Computed values

| Compound | Case | Method | Total spin population on the C atoms [electrons] | Total spin population on the Si atoms [electrons] |
|---|---|---|---|---|
| 4H-silicon carbide | vacancy–C defect pair (VSi–CSi), 4H, charge state -3, S = 1/2, hexagonal and quasi-cubic Si sites, approximately Cs symmetry | PBEsol on HSE06 geometries | 0.93 | 0.07 |